DFT results

| compound | case | theory | remark | local magnetic moment on the Na atom from Hirshfeld partitioning [μ_B] | total magnetic moment [μ_B] |
|---|---|---|---|---|---|
| Na adatom on a free-standing 1T-TiS₂ monolayer with a nearest-neighbour S divacancy across the layer, one vacancy in the top and one in the bottom face | at the relaxed adatom position | r2SCAN+rVV10 | the spin state depends on the k-mesh | 0.01 | 4.99 |
| Na atom adsorbed on free-standing graphene containing a divacancy with 4 N-for-C substitutions around its edge | transition state for permeation through the layer | r2SCAN+rVV10 | the spin state depends on the k-mesh | 0.01 | 0.99 |
| Na (single atom) / free-standing pristine 1L 1H-MoTe₂ | at the relaxed adatom position | r2SCAN+rVV10 | the spin state depends on the k-mesh | 0.00 | 1 |
| single Na atom on freestanding pristine monolayer HfS₂ in the 1T phase | transition state for permeation through the layer | r2SCAN+rVV10 | the spin state depends on the k-mesh | 0.00 | 1 |
| single Na adatom on free-standing pristine monolayer 1H-MoS₂ under 6% biaxial tensile strain | at the relaxed adatom position | r2SCAN+rVV10 | the spin state depends on the k-mesh | 0.00 | 1 |
| one Na atom on free-standing pristine monolayer 1T-HfSe2 | where it lands | r2SCAN+rVV10 | the spin state depends on the k-mesh | 0.00 | 1 |